DFT results

Formula; Symmetry; Functional; Remark; Bulk modulus [GPa]; observed
Ca2InSb; Amm2, #38; PET-OMAD-S (machine-learned potential); -; 38; -
GeSi7C8; P3m1; r2SCAN meta-GGA; -; 223; -
Ni2PdPt; Pmm2, #25; EAM (force field); -; 184; -
HInO2; Pmn21; DFT (PBE); -; 114; -
HgCdSe2; P3m1; DFT (PBEsol); -; 51; -
wurtzite InAs; P63mc; DFT (PBE); -; 48; InAs (cubic, F-43m): bulk modulus 58 GPa
CCrHf2N2; I4/mmm, #139; MACE-MPA-0 (machine-learned potential); not the ground state; 250; -
CaFeOS; Cmc21, #36; CHGNet 0.3.0 (machine-learned potential); doubtful: it relaxed to a cell whose proportions differ from the given one's by over 8%; 60; -